Task: estimate the DFT-r2SCAN result for BrClIPt (C2, #5).
Answer: energy of mixing from PtI2Br and PtBrCl2 in the C2/c structure -3.333 meV/atom

Task: estimate the DFT-HSE06 result for double perovskite CoO6OsSr2 (I4/m, #87).
Answer: net magnetic moment 0.50 μB/atom